With r²SCAN, we obtain for the Sn_Hf-Nᵢ complex in monoclinic HfO₂ (charge 0, at a 3-fold site of O, C1 symmetry, local vibrational mode: the only one, mainly a stretch of O-N) (remark: its lab check passed, but had no case like this) a harmonic ¹⁴N → ¹⁵N isotope shift for the defect N atom of -19.8 cm-1 and a harmonic wavenumber shift Δν for ¹⁸O-for-¹⁶O substitution at one oxygen atom 1.33 Å from the defect's nitrogen of -32.9 cm-1.

With r²SCAN, we obtain for B on Si's site next to P on Si's site in β-Si3N4 (P63/m) (charge 0, C1 symmetry, local vibrational mode: the 6th highest of 6, in a phonon gap) (remark: its lab check passed, but had no case like this; may lie within the host's longitudinal optical band) a Δω_harm (¹¹B→¹⁰B at defect B) of 9.0 cm-1.